## W3Mo5 (space group Cmm2), +3.6% uniaxial strain along [100], other dimensions held
DFT-PBEsol results
theoretical bandgap: 0.00 eV

## CdZnO$_{2}$ (space group P$\bar{4}$m2)
WC results
remark: without LO-TO splitting
highest optical phonon frequency at Γ: 510 cm⁻¹

## In$_{2}$AlB$_{3}$N$_{6}$ (space group P$\bar{6}$)
r²SCAN+rVV10 results
theoretical lowest direct bandgap: 2.351 eV

## Ga2TeSe (space group R3m)
PBE+D3 results
C33: 30.76 GPa
C44: 11.46 GPa